| compound | symmetry | system | method | result |
|---|---|---|---|---|
| VW3Ge2Si6 | Cm | -2% biaxial strain in the (100) plane | PBEsol | DOS within ~0.4 eV of E_F 0.257 states/eV per atom; strain energy per atom 16.91 meV atom⁻¹; mean in-plane stress (negative in compression) -10.20 GPa |
| monoclinic MoPtTe4 | P2/m | - | r²SCAN | DOS within ~0.2 eV of E_F 0.609 states/eV per atom |
| tetragonal RbLiSn2Cl6 | P4/mmm | pressure: 3 GPa | SevenNet-0 (machine-learned potential) | volume per atom 29.8 A^3/atom |
| cubic LiCdF3 | Pm-3m | - | PBE | Voigt–Reuss–Hill shear modulus 40.26 GPa; Young's modulus (Voigt–Reuss–Hill average) 104.7 GPa; elastic modulus C11 160.9 GPa; elastic modulus C12 50.35 GPa; elastic modulus C44 32.50 GPa |